DFT results

| Crystal | Symmetry | Case | Method | Remark | Result |
|---|---|---|---|---|---|
| AsSSc₂ | I4₁/amd | spin-orbit: if heavy | phonons alone in r²SCAN, at 300 K | - | phonon-limited resistivity at 300 K in r2SCAN, with any correction for spin-orbit coupling 18.94 μΩ cm; mean free path of electrons at 300 K in r2SCAN, with any correction for spin-orbit coupling 7.8 nm |
| InLiMoRu | F4̄3m | - | r²SCAN+rVV10 | - | density 8.87 g/cm³; energy above competing phases 138 meV/atom; cohesive energy 4.30 eV/atom; states at Fermi level 0.05 per eV per atom |
| Na4NbO4 | P2/c | - | DFT-r2SCAN | - | contrast of the reflectance between polarisations at 633 nm 10 points; mean ε2 of the transitions between bands from 800 to 2500 nm 1.8; mean absorption of a small sphere in water from 700 to 1350 nm 27.0 μm² per μm³; mean absorption of a small sphere in water from 400 to 700 nm 3.4 μm² per μm³ |
| GeIn₈O₈ | Fm3̄m | wavelength: 633, thickness: 10 | PBEsol, for the best-conducting or the mean polarisation | above a zero of ε1 at 0.64 eV that is too damped to count | energy of the lowest plasmon for the best-conducting or the mean polarisation 11.80 eV |
| O₄ScTa | I4̄m2 | - | DFT-r2SCAN | - | bulk modulus 182 GPa |
| CCsO₄Sc | P6̄2m | - | r²SCAN+rVV10 | - | shear modulus 41 GPa; Young's modulus 108 GPa |
| MgNb₄O₁₀ | P1 | - | DFT-r2SCAN | - | volume 12 Å³/atom |
| Sc4Zr2Tc3Al3 | P-3m1 | (0001) surface | DFT-r2SCAN | - | work function 3.6 eV |
| S₄Sn₂TeTl₂ | C2/c | - | DFT-r2SCAN | - | electronic permittivity by r2SCAN 8.13 |
| HfRu2Ir2Ga3 | I-42d | - | r²SCAN+rVV10 | - | net moment 0.0 μB/atom |
| Ga₄Ge₁₆Li₁₂MgZn₁₂ | I4̄3m | - | DFT-r2SCAN | - | density 4.73 g/cm³; cohesive energy 2.61 eV/atom; states at Fermi level 0.416 per eV per atom |
| MgW6O12 | R-3 | - | DFT-r2SCAN | - | volume 12 Å³/atom |
| Mg3InGaTe4 | I-4m2 | - | r²SCAN+rVV10 | - | energy of formation -0.7 eV/atom |
| P₈Sn₃Zn₆ | P4̄m2 | - | DFT-r2SCAN | - | density 4.57 g/cm³; energy above competing phases 73 meV/atom; cohesive energy 2.89 eV/atom; states at Fermi level 0.05 per eV per atom |
| Fe₄RuSi₅ | R3̄m | spin-orbit: if heavy | linear response in r²SCAN | - | electron-phonon coupling λ in r2SCAN, with any correction for spin-orbit coupling 0.06 |
| CuO₄Pd₃ | Cmmm | temperature: 300 | Boltzmann equation in PET-MAD, on a structure that the potential relaxed and DFT didn't | - | mean lattice thermal conductivity at 300 K by the Boltzmann equation in a learned potential 44.90 W/(m K); lattice thermal conductivity in its best direction at 300 K by the Boltzmann equation in a learned potential 53.49 W/(m K); lattice thermal conductivity in its worst direction at 300 K by the Boltzmann equation in a learned potential 35.73 W/(m K); ratio of the best direction's lattice thermal conductivity to the worst's at 300 K by the Boltzmann equation in a learned potential 1.50; mean lattice thermal conductivity with one isotope of each element at 300 K by the Boltzmann equation in a learned potential 48.46 W/(m K); mean width of the phonons, as a share of their frequency, at 300 K by the Boltzmann equation in a learned potential 0.61 % |
| FeLiO₂ | Pna2₁ | - | r²SCAN+U | - | net moment 0.0 μB/atom |
| Ba₆HfS₆Te₄ | P3̄ | - | r²SCAN+rVV10 | - | shear modulus 16 GPa; Young's modulus 41 GPa |
| Cr₄Si₅Ta₂ | Ibam | - | DFT-PBEsol | - | bulk modulus 234 GPa |
| ScGeSbTe4 | P21/m | - | DFT-r2SCAN | - | net moment 0.0 μB/atom |
| N₆Sc₅Zn | R3m | - | DFT-r2SCAN | - | volume 12 Å³/atom |
| B₂Be₂O₅ | Cmc2₁ | - | TASK | - | calculated excess of the least direct gap over the band gap in TASK 0.27 eV |
| TlAg2Ga3Al4S12 | P21 | temperature: 300 | DFT-r2SCAN | - | share of the heat-carrying phonons' scattering that is by four-phonon collisions at 300 K by the Boltzmann equation in r2SCAN 16.0 %; free path beyond which half of the heat is carried at 300 K by the Boltzmann equation in r2SCAN 12.4 nm |
| F₂O₂₃Si₁₀Zn₄ | C2 | - | DFT-HSE06 | - | calculated band gap 5.8 eV |
| Cu₂NaSb₂Sr | P3̄m1 | - | r²SCAN+rVV10 | - | volume 25 Å³/atom |
| InN₂W | P6₃/mmc | - | DFT-PBEsol | - | density 11.24 g/cm³; energy above competing phases 253 meV/atom; states at Fermi level 0.52 per eV per atom |
| ZnTiWO6 | P1 | - | DFT-HSE06 | - | calculated least direct gap 4.97 eV; density 5.87 g/cm³ |
| AsInSe₂Zn₂ | Imm2 | - | r²SCAN+rVV10 | - | shear modulus 28 GPa; Young's modulus 74 GPa |
| chalcopyrite CuGaS2 | I-42d | bands: hse06, direction: fastest, kelvin: 300, field: 100, length: 50 | ensemble Monte Carlo (on r²SCAN's valleys corrected by HSE06) | - | maximum drift velocity of electrons 1.75 10⁷ cm/s; field at which electrons reach 90% of their maximum velocity 27 kV/cm; field at the electrons' peak velocity 39 kV/cm; fall of the electrons' velocity between the field of its maximum and twice that field 30 %; drift velocity of electrons at 100 kV/cm 0.99 10⁷ cm/s; mean energy of electrons at 100 kV/cm 0.636 eV |
| Cd₂S₈SbSc₃ | R3̄m | - | DFT-HSE06 | - | calculated least direct gap 2.05 eV; density 3.81 g/cm³; energy above competing phases 20 meV/atom |
| HO₃Sc₄ | Pm3̄m | - | DFT-r2SCAN | - | calculated band gap 0.0 eV |
| CdHgSe₂ | P4̄m2 | - | r²SCAN+rVV10 | - | shear modulus 13 GPa; Young's modulus 37 GPa |